Within PBEsol ΔSCF on r2SCAN+rVV10 geometries, a Cl atom (bonded to Mo, and to Si of the surface) of intact adsorbed MoO2Cl2 on bare Si(100) p(2×2) surface with tilted dimers (adsorption density 0.85 nm⁻²) (remark: its lab check passed, but had no case like this; at best metastable, as a reacted form is lower) is found to have a Cl 2p3/2 core-level binding energy (CLBE, from the surface's pre-adsorption vacuum level, aligned to one measured peak) of 204.62 eV. H substituting for Se in MgZnSe2 [P-4m2, #115] (ordered alloy) was studied in r2SCAN+rVV10, where its Bader charge on H for defect charge state q = +1 equals -0.82 e and its Bader charge on H for defect charge state q = -1 equals -0.84 e. Within r²SCAN, a Zn atom (bonded to 4 O; 3.28 Å from the defect) at an O vacancy holding one H (charge -1; as H on metal; the missing O was bonded to 4 Zn; nearest metals Zn at 1.8 Å, Zn at 1.9 Å, Zn at 2.1 Å, Zn at 2.1 Å and Ga at 3.5 Å) in amorphous oxide with a metal composition of In:Ga:Zn = 5:1:6 (remark: not checked against measurements; a learned potential made the glass; it may ionize in a larger cell; metals trap two of the electrons, and in HSE06 such forms are almost never as stable as charge +1; without the cell's charged background, about 0.2 eV higher per unit of positive charge; with the core hole its sign may differ) is found to have an initial-state ΔBE(Zn 1s) vs. the Zn mean in the defect-free film of -0.04 eV and a Zn 1s binding energy shift without final-state effects, relative to the same atom in the absence of the defect of -0.23 eV. Within HSE06, an O atom (bonded to 2 Si at 1.65 to 1.69 Å with an angle of 144°; 1.1 Å from the defect's centre; 0.4 Å into the 4H-SiC from the interface at the Si face (0001) of 4H-SiC) at a C vacancy (charge 0; 1.3 Å into the 4H-SiC from the interface at the Si face (0001) of 4H-SiC) in a stack of SiO2 on the polar faces of 4H-SiC (remark: one small model of the interface; atoms move off their sites) is found to have a ground-state IAO charge of O of -0.88 e. Si(OH)3-OPO(OH)2 + H2O (H3PO4-assisted) in aqueous solution, Si-O bond cleavage (phosphosilicate glass cluster model) (3 extra explicit H2O, [etchant] = 1 M, associative alternative to the lowest pathway found) was studied in ωB97M-V/SMD//B3LYP-D4 (remark: this method missed its lab check), where its activation free energy at 25 °C (largest rise from the reactants or any earlier minimum) equals 68.5 kJ mol⁻¹. Within r2SCAN with HSE06 band edges, Ag on C's site in Si2CN4 [Aea2] is found to have a zero-phonon line for electron capture in charge state 0 of 3.64 eV, a structural relaxation energy after a defect of charge 0 captures an electron of 1.45 eV and a PL band width W(300 K) for electron capture by the 0 state of 0.74 eV. Within r²SCAN, La substituting for Ni in amorphous Ni50Zr50 (averaged over sites) (remark: not checked against measurements; a learned potential made the glass; only 2 sites gave a value) is found to have an E_sub (vs. bulk La and bulk Ni) of 2.69 eV. a wurtzite AlN(0001) capacitor with Ru(0001) electrodes under short-circuit boundary conditions (8 cation planes thick, hcp Ru strained to fit the film, abrupt single-domain model, with 1/3 N removed for each outermost cation at its top interface, polarized away from the top interface, planes counted from the interface that the polarization points away from) was studied in r2SCAN+rVV10 (remark: not checked against measurements), where its avg. cation Bader charge, cation plane no. 1 equals 2.23 e, its avg. cation Bader charge, cation plane no. 2 equals 2.40 e, its avg. cation Bader charge, cation plane no. 3 equals 2.40 e, its avg. cation Bader charge, cation plane no. 4 equals 2.40 e, its avg. cation Bader charge, cation plane no. 5 equals 2.40 e and its avg. cation Bader charge, cation plane no. 6 equals 2.40 e. A B vacancy neighboring Si substituting for B in hexagonal boron nitride (at the measured lattice, charge -3, spin 1/2, about C1 symmetry, nucleus: N with 2 B at 1.38 to 1.39 Å, 2.56 Å from the atom with the most spin) was studied in HSE06, where its isotropic part of the nitrogen-14 hyperfine tensor equals 7.59 MHz, its dipolar hyperfine coupling T of ¹⁴N (A∥ = A_iso + 2T) equals 0.94 MHz, its ¹⁴N nuclear quadrupole coupling constant equals -2.28 MHz, its quadrupole asymmetry parameter equals 0.83, its Voronoi spin population of the atom equals 0.021 electrons and its PAW-sphere s spin population of the atom equals 0.003 electrons. A Ga atom (bonded to 4 O; 3.17 Å from the defect) at interstitial H (charge -1; as H on metal; nearest metals Ga at 1.7 Å, Ga at 1.8 Å, Ga at 2.7 Å, Ga at 3.2 Å and Ga at 3.2 Å) in amorphous indium-gallium oxide (1:5 In:Ga) was studied in r²SCAN (remark: not checked against measurements; a learned potential made the glass; usually not the lowest form at this charge; without the cell's charged background, about 0.2 eV higher per unit of positive charge; with the core hole its sign may differ), where its initial-state ΔBE(Ga 1s) vs. the Ga mean in the defect-free film equals 0.03 eV and its Ga 1s binding energy shift without final-state effects, relative to the same atom in the absence of the defect equals -0.16 eV. Y substituting for Zr in HZO [Pc, #7] (polar orthorhombic phase, Hf and Zr in alternate (001) planes, charge 0, spin 1/2, about C1 symmetry, nucleus: O with 2 Hf at 2.08 to 2.12 Å and 1 Zr at 2.21 Å, 2.71 Å from the atom with the most spin) was studied in HSE06 (remark: a lower, rearranged state exists), where its site-projected net spin of p character (PAW sphere) equals 0.045 electrons. The removal of one surface atom as AlCl3(g) on AlN(10-10), with one OH on each top Al and one H on each top N, after adsorbing 8.6 HCl per nm² (0.93 nm² cell) was studied in RPBE//r2SCAN+rVV10 (remark: not checked against measurements; a rebuilt layer, which a real surface needn't reach; an upper bound; the starting surface has a lower form), where its energy required for removal at the least strongly held site found, any ligands being taken from the surface equals 1.58 eV. Within rev-vdW-DF2, an ordered monolayer of the thiol C11H24OS (R-SH → RS* + ½ H2, R = 11-hydroxyundecyl) on clean tantalum (110) surface (surface density 3.72 molecules per nm², 2 in each cell) (remark: this kind of calculation missed its lab check; such changes were mostly too negative) is found to have a change in work function after coating (Δφ) of -2.04 eV. Within LAK on r2SCAN geometries, an O atom (bonded to 3 In and 1 Ga; 3.95 Å from the defect) at interstitial H (charge +1; as a hydroxyl; nearest metals Ga at 2.5 Å, In at 2.6 Å, Ga at 2.6 Å, Ga at 2.7 Å and In at 2.8 Å) in amorphous indium-gallium oxide (1:1 In:Ga) (remark: such values missed their lab check; a learned potential made the glass; includes a lasting rearrangement of the glass) is found to have a C_Q(¹⁷O) of -2.20 MHz. Interstitial B (B(i)) diffusion in TiAlN2 [I4_1/amd, #141] (via a kick-out step in which B replaces a lattice N atom) was studied in PBEsol on rescaled r2SCAN geometries (remark: not checked against measurements), where its activation barrier for 3D migration neglecting zero-point vibrational energy equals 1.08 eV and its 3D diffusion barrier with r2SCAN zero-point correction equals 1.04 eV. Within HSE06 ΔSCF on r2SCAN+rVV10 geometries, a surface Si atom (bonded to O and Ge, and to 2 F of the adsorbate; 0.4 Å below the adsorbate-free surface's top heavy atom) beside reacted F2 (split into 2 × F (on Si)) on dimerized (100) face of Si0.5Ge0.5, each dimer carrying OH on its silicon atom and H on its germanium atom, with the OH groups zigzagging from side to side along the row (adsorption density 0.82 nm⁻²) (remark: one random arrangement of the alloy; other products may be lower) is found to have a Si 2p3/2 core-level binding energy (CLBE, from the surface's pre-adsorption vacuum level, aligned to one measured peak) of 106.65 eV and a Si 2p3/2 binding energy shift relative to the substrate peak of 2.92 eV.